Simulation summary

compound & symmetry & case & functional & remark & result \\
\hline
W & Im3̄m, cubic & In on W's site at the 1/2⟨111⟩ edge dislocation, Burgers vector 1/2⟨111⟩, line along ⟨112⟩, glide plane (110), one defect per 7.7 Å of line & DFT-PBEsol & - & nearest-neighbor distance of In at the dislocation core 2.77 Å; q_Löwdin(In) at the dislocation core -0.77 e; lowest-energy site to core center distance 1.8 Å; excess Voronoi cell volume at its preferred segregation site in the solute-free core 16.7 % \\
Co & P6₃/mmc, hexagonal & In on Co's site at the basal ⟨a⟩ edge dislocation, Burgers vector 1/3⟨11-20⟩, line along ⟨1-100⟩, glide plane (0001), one defect per 8.7 Å of line & RPBE & - & nearest-neighbor distance of In at the dislocation core 2.57 Å; q_Löwdin(In) at the dislocation core -1.12 e; Hirshfeld moment on the In atom at the dislocation core 0.10 μB; lowest-energy site to core center distance 3.1 Å; excess Voronoi cell volume at its preferred segregation site in the solute-free core 6.3 % \\
GaN & P63mc & In on Ga's site at the threading mixed (a+c) dislocation, Burgers vector 1/3⟨11-23⟩, line along [0001], glide plane (1-100), lowest core structure found, one defect per 10.4 Å of line & DFT (r2SCAN) & - & d_NN(In) at the dislocation core, q = 0 2.18 Å; net atomic charge of In at the dislocation core from Löwdin population analysis, charge state 0 0.97 e; distance of the lowest-energy site from the dislocation core centre, charge state 0 3.8 Å; excess Voronoi volume of its most stable site in the clean dislocation core, for charge state 0 16.0 % \\
an extra In atom in amorphous SiOₓ with x = 1.5 & - & charge +3, mean over cells' lowest sites & DFT (r2SCAN) & this method missed its lab check; the glass is a bond-switching model; charge or spin leaves the guest in some cells & nearest-neighbor distance of In 2.56 Å \\
Cu & Fm3̄m, cubic & In on Cu's site at the 1/2⟨110⟩ edge dislocation, Burgers vector 1/2⟨110⟩, line along ⟨112⟩, glide plane (111), one defect per 8.7 Å of line & DFT-PBEsol & - & nearest-neighbor distance of In at the dislocation core 2.56 Å; q_Löwdin(In) at the dislocation core -1.44 e; lowest-energy site to core center distance 4.3 Å; excess Voronoi cell volume at its preferred segregation site in the solute-free core 5.9 % \\
an extra In atom in amorphous Si2N2O & - & charge +3, mean over cells' lowest sites & DFT (r2SCAN) & this method missed its lab check; a learned potential made the glass; the guest binds to a flaw of the glass in some cells & nearest-neighbor distance of In 2.08 Å \\
sp²-bonded amorphous BN with a single In interstitial & - & charge +2, mean over cells' lowest sites & DFT (r2SCAN) & this method missed its lab check; the glass is a bond-switching model; charge or spin leaves the guest in some cells & nearest-neighbor distance of In 2.29 Å \\
extra indium atom in fluorosilicate glass (SiOF) with F content of 7% & - & charge +3, mean over cells' lowest sites & DFT (r2SCAN) & this method missed its lab check; the glass is a bond-switching model & nearest-neighbor distance of In 2.15 Å \\